Q: What does HSE give for intermetallic NiRh2Pt5 [No. 69]?
A: The calculated energy gap is 0.00 eV.

Q: What does r²SCAN give for scandium iron boride (Sc2FeB6) [No. 55]?
A: The calculated energy gap is 0.00 eV.